First-principles data

CoSiV, (110) surface slab, thickness: approx. 12 Å, indexing: ordered cell, substitution: Ti for outermost Si by GGA-PBE => electronic DOS in a window of about ±0.2 eV centered on the Fermi energy 0.426 states/eV per atom, spin polarization ratio near the Fermi energy 16.11 %, maximum site-projected spin moment 0.573 μ_B
rhombohedral MoS2Se2Ta in #160, substitutional Sb on the Se site (Sb_Se) (next to 3 Mo), 1-in-8 replacement by rev-vdW-DF2 (remark: doubtful) => electronic DOS in a window of about ±0.4 eV centered on the Fermi energy 0.484 states/eV per atom
hexagonal vanadium nitride in #194, substitutional Mn on the vanadium site (Mn_V), 1-in-18 replacement by GGA-PBE (remark: doubtful) => substitution energy E_sub 1.50 eV
BeFeNiSi in F-43m, (110) surface, 9.5 Å film by PET-OMat-S (machine-learned potential) => γ_surf 2.02 J m-2
rhombohedral O8Sn3Ti in #148 by GGA-PBEsol (remark: doubtful: the cell and its end members may not have kept one structure) => energy relative to the composition-weighted average of SnO2 and TiO2 in their Pa-3 forms 5.330 meV/atom
tetragonal AlCoCu in #107 by GGA-PBEsol => θ_D from the mean sound velocity 494.5 K
marcasite FeTe2 in Pnnm, (001) surface, 9.7 Å film by GGA-PBEsol (remark: doubtful: it includes the strain energy of another functional's geometry) => γ_surf 1.16 J m-2
orthorhombic ruthenium diboride, substitutional Au on the Ru site (Au_Ru), 1-in-8 replacement by r²SCAN => unit-cell edge length a 2.901 Å, unit cell dimension b 4.683 Å, cell length c 4.061 Å, doped-site bond distance d_avg, averaged over the 8 nearest neighbours 2.286 Å, lattice volume change on a per-atom basis 2.410 %
trigonal ordered PtS0.75Se1.25 in #156 by r²SCAN (remark: doubtful) => electronic DOS in a window of about ±0.4 eV centered on the Fermi energy 0.172 states/eV per atom
TiNbC2 in R-3m, N substituting for C, 1 in 14 by WC (remark: doubtful: it includes the strain energy of another functional's geometry) => substitution energy E_sub -1.97 eV
galena (lead sulfide), neutral S-on-Pb antisite defect (S_Pb), supercell size: 32 atoms by rSCAN => total magnetization of the cell 2 μ_B, maximum site-projected spin moment 0.602 μ_B
trigonal ordered Si0.5Sn0.5 in #156, substitutional Ge on the Si site (Ge_Si) (next to 4 Si), 1-in-12 replacement by GGA-PBEsol => unit-cell edge length a 4.211 Å, cell length c 10.52 Å, doped-site bond distance d_avg, averaged over the 4 nearest neighbours 2.520 Å, lattice volume change on a per-atom basis 0.654 %